When Sc4CS2 [Cmmm] is calculated with r2SCAN+rVV10, the bulk modulus is 94 GPa. We ran r2SCAN on Ag₃SrAs₂ [R3̄m, #166] and found that its shear modulus is 11 GPa and its Young's modulus is 30 GPa.